Computed values

monoclinic HfO2 (P21/c), In on Hf's site next to interstitial Cu, charge +1, spin 1/2, about C1 symmetry, nucleus: O with 1 Cu at 1.91 Å and 3 Hf at 2.13 to 2.20 Å, 1.91 Å from the atom with the most spin / PBEsol on HSE06 geometries / isotropic ¹⁷O hyperfine coupling a -26.2 MHz / axial ¹⁷O hyperfine coupling b (A∥ = a + 2b) -18.1 MHz / quadrupole coupling eQVzz/h of ¹⁷O -3.45 MHz / net spin on the atom (in its Voronoi cell) 0.108 electrons
alpha-Al$_{2}$O$_{3}$ (R$\bar{3}$c), magnesium replacing aluminum neighboring carbon replacing oxygen (Mg$_{Al}$–C$_{O}$), charge 0, spin 1/2, about C1 symmetry, nucleus: O with 4 Al at 1.83 to 1.98 Å, 2.5 Å from the atom with the most spin / DD-PBE0 on HSE06 geometries / isotropic ¹⁷O hyperfine coupling a -24.7 MHz / axial ¹⁷O hyperfine coupling b (A∥ = a + 2b) -9.47 MHz / quadrupole coupling eQVzz/h of ¹⁷O 2.66 MHz / net spin on the atom (in its Voronoi cell) 0.054 electrons